Formula  Space group  Theory  Remark  Hole conductivity effective mass (directional harmonic mean) [m_e]
Cs2TaNbO6  Fm-3m  LAK  doubtful  1.511
CsAg3O2  P-3m1  DFT-PBEsol  -  0.747